First-principles data

r²SCAN gives a Hf3PtC2(0 2 1) slab (space group Cmcm, No. 63) a work function φ of 3.76 eV. r²SCAN gives a CoRhSi(2 1 0) slab (space group Pnma, No. 62) a work function φ of 4.86 eV. PBEsol predicts that a Mn2B5(21-30) slab (space group P6_3/mmc, No. 194) (nonmagnetic calculation) has a work function φ of 4.67 eV. r²SCAN+rVV10 predicts that a Pd2HgPb(2 1 1) slab (space group Fm-3m, No. 225) has a work function φ of 4.43 eV. r²SCAN+rVV10 gives a BaSbSeS2(1 0 0) slab (space group P2_1/c, No. 14) a work function φ of 3.71 eV. r²SCAN gives a Rh7IrAl8(1 1 4) slab (space group P4/mmm, No. 123) a work function φ of 4.94 eV. r²SCAN gives the (10-10) surface of Hf5MnSb3 (space group P63/mcm) a work function φ of 4.30 eV. r²SCAN predicts that a SnGe(0 1 1) slab (space group Pnnm, No. 58) has a work function φ of 4.48 eV.